Simulation summary

compound	case	method	remark	C_Q(¹¹⁵In) [MHz]
a-InZnO (In:Zn = 5:1)	In atom (bonded to 6 O; to 5 O without the defect; 2.68 Å from the defect) at interstitial H (charge -1; as a hydroxyl; nearest metals In at 2.4 Å, Zn at 2.5 Å, In at 2.7 Å, In at 2.9 Å and In at 2.9 Å)	LAK on r2SCAN geometries	such values missed their lab check, which had only other elements; a learned potential made the glass; it may ionize in a larger cell; metals trap two of the electrons, and in HSE06 such forms are almost never as stable as charge +1; the sign means little, as η is near 1	175